thortveitite-type Cd2As2O7 (C2/m) by GGA-PBEsol => computed Eg (direct) 2.008 eV
GeSb2Se4, Sn atom occupying a Sb lattice site (SnSb) (site 2 of 2) in a sheet, 1 in every 8 substituted by rev-vdW-DF2 => a-axis length 3.981 Å, thickness between the outermost atoms 10.56 Å, mean dopant-site bond length (CN = 6) 2.943 Å, relative variation of the area per atom -0.359 %
HoBi (Fm-3m) by GGA-PBEsol => net spin moment 1.9 μB per atom
MoSiC2 (P3m1) by PET-MAD-S 1.6 (machine-learned potential) => enthalpy of formation 0.2 eV atom⁻¹
Sc2F3Br3 (R3), sheet, 2 layers by LDA (remark: doubtful) => conduction band minimum below the vacuum level 3.7 eV
Pd2Ni3 (I4/mmm), (110) surface, 5.7 Å film by GGA-PBE => work function 4.9 eV
ordered Ga0.5Al0.5N (R3m), (11-20) facet, 7.8 Å slab by r²SCAN => conduction band minimum below the vacuum level 3.4 eV
TiGeSi (C2/c), (001) surface, 10.9 Å film by LDA (VWN) => D(E) averaged from about 0.2 eV below to about 0.2 eV above EF 0.699 states/eV per atom
Ga2Al3P5 (Cm), (010) surface, 7.7 Å film by GGA-PBEsol => surface formation energy 0.9 J/m2
ordered AlSe0.5S0.5 (P63mc), two-dimensional crystal, 2 monolayers by LDA => hole eff. mass (directional harmonic avg.) 3.692 m_0
LaH2, (111) film, about 10 Å thick, with N for the outermost H by GGA-PBE => work function 3.8 eV
Al3As2Sb (P3m1) by GGA-PBEsol => a-axis length 4.133 Å, unit-cell edge length c 10.13 Å
zinc-blende CdTe, Sb atom occupying a Te lattice site (SbTe), 1 in every 16 substituted by GGA-PBEsol => substitutional energy 1.5 eV
Fe2VN3 (P3m1) by GGA-PBEsol => D(E) averaged from about 0.2 eV below to about 0.2 eV above EF 0.726 states/eV per atom, spin polarization P close to the Fermi level 20.75 %, largest local spin magnetic moment μ_spin 0.324 μB
ordered Si0.5Ge0.5 (Pnma), (001) facet, H-terminated 10.3 Å slab by GGA-PBE => conduction band minimum below the vacuum level 3.7 eV
Hf2ZrSnO8 (Pmmm), neutral Hf monovacancy (VHf) (site 2 of 2), simulation box of 24 atoms by HSE03 => computed E_LUMO − E_HOMO 0.546 eV, net spin magnetization integrated over the cell 4 μB, largest local spin magnetic moment μ_spin 0.673 μB